{"formula": "low-density a-InGaZnO₄ model with ρ = 4.75 g·cm⁻³", "case": "O atom (bonded to 1 Ga and 2 Zn; 2.88 Å from the defect) at interstitial H (charge -1; as a hydroxyl; nearest metals Ga at 2.4 Å, Ga at 2.5 Å, Zn at 2.5 Å, Zn at 3.2 Å and In at 3.4 Å)", "xc": "LAK on r2SCAN geometries", "remark": "such values missed their lab check; a learned potential made the glass; metals trap two of the electrons, and in HSE06 such forms are almost never as stable as charge +1; includes a lasting rearrangement of the glass", "oxygen-17 quadrupolar coupling C_Q [MHz]": 4.77}